## FeCo$_2$NiN (P4/mmm, tetragonal), at the lattice parameters of FeCo$_2$PdN
hybrid DFT (HSE06) results
calculated VBM–CBM gap: 0.00 eV

## Zr4CN2O (P2/m), on the lattice of Ti4CN2O
hybrid DFT (HSE06) results
calculated VBM–CBM gap: 0.00 eV

## Cd3Mg2S4Se (R3m)
hybrid DFT (HSE06) results
calculated E$_g$^dir: 2.082 eV

## Rb2MgH4 (I4/mmm)
r2SCAN-L results
enthalpy of formation: -0.34 eV per atom

## Lu$_4$S$_3$O$_4$ (Amm2, orthorhombic)
DFT (PBEsol) results
enthalpy of formation: -2.89 eV per atom

## GaGeSb$_2$ (R$\bar{3}$m, rhombohedral)
DFT (LDA) results
N(E) within ~0.2 eV of E$_F$: 0.490 states/eV per atom
average Fermi velocity: 11.37 10⁵ m/s

## InGa2AlSb4 (C2/m)
r2SCAN+SOC results
N(E) within ~0.2 eV of E$_F$: 0.463 states/eV per atom

## SrIn$_2$P$_2$ (R$\bar{3}$m, rhombohedral)
DFT (r2SCAN) results
lowest ω$_{opt}$(Γ) (< 0 if imaginary): 63.24 cm^-1

## YCoH$_6$ (R$\bar{3}$m, rhombohedral)
hybrid DFT (HSE06) results
remark: without LO-TO splitting
highest-frequency Γ mode without LO–TO splitting: 2049 cm^-1

## Y$_2$InSc$_3$O$_6$ (C2/m, monoclinic)
DFT (r2SCAN) results
enthalpy of formation: -2.72 eV per atom

## Cu5Al (P-62m)
PET-OMat-S (machine-learned potential) results
enthalpy of formation: -0.13 eV per atom

## Mg$_2$OS (I$\bar{4}$2d, tetragonal)
rMS-RPBEl results
remark: doubtful: it includes the strain energy of another functional's geometry
enthalpy of formation: -1.88 eV per atom